{"formula": "Sn3SiO5", "sg": "No. 57", "xc": "r2SCAN+rVV10", "calculated VBM–CBM gap [eV]": 1.1}
{"formula": "Zn3AlAs3", "sg": "Cm", "case": "no spin", "xc": "r2SCAN+rVV10", "calculated VBM–CBM gap [eV]": 0.1}
{"formula": "Mg4VO5", "sg": "No. 166", "xc": "HSE06", "calculated VBM–CBM gap [eV]": 3.1}
{"formula": "Cs9(CN)2I7", "sg": "No. 12", "xc": "SCAN", "calculated VBM–CBM gap [eV]": 4.4}